Computed values

According to LC-ωPBE-D3(BJ)/SMD//B3LYP-D4 with no outer waters, the aqueous half-reaction [WO(OH)2(H2O)3]²⁺ + H⁺ + e⁻ ⇌ [WO(OH)(H2O)4]²⁺ (remark: the same calculation in ωB97M-V/SMD missed its lab check; the method's mean absolute error on like measurements is 0.44 V) has an E° vs SHE of 0.23 V. According to ωB97M-V/SMD//B3LYP-D4 with 12 explicit outer waters, the aqueous half-reaction [SnCl(H2O)5]³⁺ + 2 e⁻ ⇌ [SnCl(H2O)3]⁺ + 2 H2O (remark: the method's mean absolute error on like measurements is 0.19 V) has an E° vs SHE of 0.27 V. According to ωB97M-V/SMD//B3LYP-D4 with 12 explicit outer waters, the aqueous half-reaction [MoOF4(H2O)]⁻ + e⁻ ⇌ [MoF4(OH)2]²⁻ (remark: the method's mean absolute error on like measurements is 0.19 V) has an E° vs SHE of -0.64 V. At the r2SCAN-D4/SMD//B3LYP-D4 with 12 explicit outer waters level, the aqueous half-reaction [NiF3(H2O)3] + e⁻ ⇌ [NiF3(H2O)3]⁻ (remark: the method's mean absolute error on like measurements is 0.30 V) shows an E° vs SHE of 1.97 V. According to ωB97M-V/SMD//B3LYP-D4 with no outer waters, the aqueous half-reaction [MoO2F4]²⁻ + H⁺ + e⁻ ⇌ [MoOF4(OH)]²⁻ (remark: this method missed its lab check; the method's mean absolute error on like measurements is 0.49 V) has an E° vs SHE of 0.36 V. At the PBE0-D3(BJ)/SMD//B3LYP-D4 with no outer waters level, the aqueous half-reaction [Mn(OH)4(H2O)2]⁻ + H⁺ + e⁻ ⇌ [Mn(OH)3(H2O)]⁻ + 2 H2O (remark: the same calculation in ωB97M-V/SMD missed its lab check; the method's mean absolute error on like measurements is 0.38 V; a structure keeps a stray imaginary mode) shows an E° vs SHE of 0.46 V. According to ωB97M-V/SMD//B3LYP-D4 with 12 explicit outer waters, the aqueous half-reaction [VO(OH)2(H2O)2] + H2O + H⁺ + e⁻ ⇌ [V(OH)3(H2O)3] (remark: the method's mean absolute error on like measurements is 0.19 V) has an E° vs SHE of 0.53 V. According to PBE0-D3(BJ)/SMD//B3LYP-D4 with 12 explicit outer waters, the aqueous half-reaction [Co(OH)4(H2O)2]⁻ + H⁺ + e⁻ ⇌ [Co(OH)3(H2O)2]⁻ + H2O (remark: the method's mean absolute error on like measurements is 0.19 V) has an E° vs SHE of 1.62 V. At the PBE0-D3(BJ)/SMD//B3LYP-D4 with no outer waters and a literature proton hydration energy level, the aqueous half-reaction [Cu(OH)(H2O)5]⁺ + e⁻ ⇌ [Cu(OH)(H2O)] + 4 H2O (remark: the same calculation in ωB97M-V/SMD missed its lab check; the method's mean absolute error on like measurements is 0.38 V) shows an E° vs SHE of 0.46 V. According to LC-ωPBE-D3(BJ)/SMD//B3LYP-D4 with no outer waters, the aqueous half-reaction [VOF(H2O)4]⁺ + H⁺ + e⁻ ⇌ [VF(OH)(H2O)4]⁺ (remark: the same calculation in ωB97M-V/SMD missed its lab check; the method's mean absolute error on like measurements is 0.44 V) has an E° vs SHE of 0.60 V. According to r2SCAN-D4/SMD//B3LYP-D4 with 12 explicit outer waters, the aqueous half-reaction [RuO(H2O)5]²⁺ + H⁺ + e⁻ ⇌ [Ru(OH)(H2O)5]²⁺ (remark: the method's mean absolute error on like measurements is 0.30 V) has an E° vs SHE of 0.71 V. According to LC-ωPBE-D3(BJ)/SMD//B3LYP-D4 with no outer waters and a literature proton hydration energy, the aqueous half-reaction [Cu(NH3)(H2O)4]²⁺ + e⁻ ⇌ [Cu(NH3)(H2O)2]⁺ + 2 H2O (remark: the same calculation in ωB97M-V/SMD missed its lab check; the method's mean absolute error on like measurements is 0.44 V) has an E° vs SHE of 0.86 V. According to r2SCAN-D4/SMD//B3LYP-D4 with no outer waters and a literature proton hydration energy, the aqueous half-reaction [V(OH)(H2O)5]²⁺ + e⁻ ⇌ [V(OH)(H2O)5]⁺ (remark: the same calculation in ωB97M-V/SMD missed its lab check; the method's mean absolute error on like measurements is 0.26 V) has an E° vs SHE of -0.74 V. According to ωB97M-V/C-PCM//B3LYP-D4 with no outer waters, the aqueous half-reaction [CrO2F2] + 2 H2O + 3 H⁺ + 3 e⁻ ⇌ [CrF2(OH)(H2O)3] (remark: the same calculation in ωB97M-V/SMD missed its lab check) has an E° vs SHE of 1.69 V. According to PBE0-D3(BJ)/SMD//B3LYP-D4 with no outer waters and a literature proton hydration energy, the aqueous half-reaction [Ru(C3H4N2)(H2O)5]³⁺ + e⁻ ⇌ [Ru(C3H4N2)(H2O)5]²⁺ (ligand, in any protonation state: imidazole) (remark: the same calculation in ωB97M-V/SMD missed its lab check; the method's mean absolute error on like measurements is 0.38 V) has an E° vs SHE of 0.67 V. At the r2SCAN-D4/SMD//B3LYP-D4 with 12 explicit outer waters level, the aqueous half-reaction [CrF(H2O)5]²⁺ + e⁻ ⇌ [CrF(H2O)5]⁺ (remark: the method's mean absolute error on like measurements is 0.30 V) shows an E° vs SHE of -0.95 V. According to r2SCAN-D4/SMD//B3LYP-D4 with 12 explicit outer waters, the aqueous half-reaction [Mn(H2O)6]³⁺ + e⁻ ⇌ [Mn(H2O)6]²⁺ (remark: the method's mean absolute error on like measurements is 0.30 V) has an E° vs SHE of 0.96 V. According to r2SCAN-D4/SMD//B3LYP-D4 with no outer waters, the aqueous half-reaction [VOF3(HF)(H2O)] + H⁺ + e⁻ ⇌ [VF4(H2O)2] (remark: the same calculation in ωB97M-V/SMD missed its lab check; the method's mean absolute error on like measurements is 0.26 V) has an E° vs SHE of 0.76 V. At the r2SCAN-D4/SMD//B3LYP-D4 with 12 explicit outer waters level, the aqueous half-reaction [Co(NH3)3(H2O)3]³⁺ + e⁻ ⇌ [Co(NH3)3(H2O)3]²⁺ (remark: the method's mean absolute error on like measurements is 0.30 V; a species may have a lower form) shows an E° vs SHE of 0.40 V. According to DLPNO-CCSD(T)/CBS//B3LYP-D4 plus ωB97M-V/SMD solvation with no outer waters, the aqueous half-reaction [SbF3(OH)3]⁻ + 2 H⁺ + 2 e⁻ ⇌ [SbF3(OH)]⁻ + 2 H2O (remark: the same calculation in ωB97M-V/SMD missed its lab check; the method's mean absolute error on like measurements is 0.29 V) has an E° vs SHE of 0.48 V. According to PBE0-D3(BJ)/SMD//B3LYP-D4 with 12 explicit outer waters, the aqueous half-reaction [PtCl3(OH)3]²⁻ + 2 H⁺ + 2 e⁻ ⇌ [PtCl3(OH)]²⁻ + 2 H2O (remark: the method's mean absolute error on like measurements is 0.19 V) has an E° vs SHE of 1.10 V. At the ωB97M-V/SMD//B3LYP-D4 with no outer waters and a literature proton hydration energy level, the aqueous half-reaction [Ti(OH)(H2O)5]³⁺ + e⁻ ⇌ [Ti(OH)(H2O)5]²⁺ (remark: this method missed its lab check; the method's mean absolute error on like measurements is 0.49 V) shows an E° vs SHE of 1.45 V. At the r2SCAN-D4/SMD//B3LYP-D4 with no outer waters and a literature proton hydration energy level, the aqueous half-reaction [CuBr(H2O)4]⁺ + e⁻ ⇌ [CuBr(H2O)3] + H2O (remark: the same calculation in ωB97M-V/SMD missed its lab check; the method's mean absolute error on like measurements is 0.26 V) shows an E° vs SHE of 0.33 V. At the PBE0-D3(BJ)/SMD//B3LYP-D4 with 12 explicit outer waters level, the aqueous half-reaction [Fe(C2H3O2)(H2O)5]²⁺ + e⁻ ⇌ [Fe(C2H3O2)(H2O)5]⁺ (ligand, in any protonation state: acetate) (remark: the method's mean absolute error on like measurements is 0.19 V) shows an E° vs SHE of 0.86 V. According to PBE0-D3(BJ)/SMD//B3LYP-D4 with no outer waters and a literature proton hydration energy, the aqueous half-reaction [Cr(OH)2(H2O)4]⁺ + e⁻ ⇌ [Cr(OH)2(H2O)3] + H2O (remark: the same calculation in ωB97M-V/SMD missed its lab check; the method's mean absolute error on like measurements is 0.38 V) has an E° vs SHE of -0.81 V. According to PBE0-D3(BJ)/SMD//B3LYP-D4 with 12 explicit outer waters, the aqueous half-reaction [MoOF3(H2O)2] + H⁺ + e⁻ ⇌ [MoF3(OH)(H2O)2] (remark: the method's mean absolute error on like measurements is 0.19 V) has an E° vs SHE of -0.30 V. According to ωB97M-V/SMD//B3LYP-D4 with 12 explicit outer waters, the one-electron reduction of [Co(OH)2(H2O)4]⁺ to [Co(OH)(H2O)5]⁺ with uptake of one H⁺ in water (remark: the method's mean absolute error on like measurements is 0.19 V) has an E° vs SHE of 1.81 V. According to ωB97M-V/C-PCM//B3LYP-D4 with no outer waters and a literature proton hydration energy, the aqueous half-reaction [CoF(H2O)5]²⁺ + e⁻ ⇌ [CoF(H2O)5]⁺ (remark: the same calculation in ωB97M-V/SMD missed its lab check) has an E° vs SHE of 2.80 V. At the LC-ωPBE-D3(BJ)/SMD//B3LYP-D4 with no outer waters level, the aqueous half-reaction [RuO3(OH)(H2O)]⁻ + H2O + 2 H⁺ + 2 e⁻ ⇌ [Ru(OH)5(H2O)]⁻ (remark: the same calculation in ωB97M-V/SMD missed its lab check; the method's mean absolute error on like measurements is 0.44 V) shows an E° vs SHE of 1.11 V. According to LC-ωPBE-D3(BJ)/SMD//B3LYP-D4 with no outer waters, the aqueous half-reaction [SnF(OH)5]²⁻ + 2 H⁺ + 2 e⁻ ⇌ [SnF(OH)3]²⁻ + 2 H2O (remark: the same calculation in ωB97M-V/SMD missed its lab check; the method's mean absolute error on like measurements is 0.44 V) has an E° vs SHE of -0.21 V. At the ωB97M-V/SMD//B3LYP-D4 with no outer waters and a literature proton hydration energy level, the aqueous half-reaction [MoOF3(H2O)2] + e⁻ ⇌ [MoF3(OH)2(H2O)]⁻ (remark: this method missed its lab check; the method's mean absolute error on like measurements is 0.49 V) shows an E° vs SHE of -0.28 V. At the ωB97M-V/SMD//B3LYP-D4 with no outer waters and a literature proton hydration energy level, the aqueous half-reaction [CuF3(H2O)]⁻ + e⁻ ⇌ [CuF3]²⁻ + H2O (remark: this method missed its lab check; the method's mean absolute error on like measurements is 0.49 V) shows an E° vs SHE of -0.41 V.